Calculated properties

Crystal	Space group	Functional	Hole conductivity effective mass (directional harmonic mean) [m₀]
Y2BiSbTe6	Pm	LDA	0.377